Simulation summary

Formula	System	Theory	Remark	Result
amorphous mixed oxide of indium, gallium and zinc in the atomic proportions 1:3:2	O atom (bonded to 1 In, 2 Ga and 1 Zn; 2.41 Å from the defect) at an O vacancy holding two H (charge 0; as two H on metals; the missing O was bonded to 2 In and 1 Ga; nearest metals In at 1.8 Å, Ga at 1.8 Å, In at 2.3 Å, Ga at 3.1 Å and Ga at 3.2 Å)	r2SCAN meta-GGA	such values missed their lab check; a learned potential made the glass; the sign means little, as η is near 1	quadrupole coupling C_Q of ¹⁷O -4.02 MHz; field-gradient asymmetry η 0.96
aqueous species SiH3–OSiH3	initial state, bond at the dash not yet attacked	ωB97M-V/SMD//B3LYP-D4	-	Si-O Wiberg bond order (bond to the leaving group) 0.73; intrinsic atomic orbital charge on the central Si 1.05 e; intrinsic atomic orbital charge on the leaving O -1.02 e; HOMO energy -10.886 eV; LUMO energy (may be a diffuse state) 0.977 eV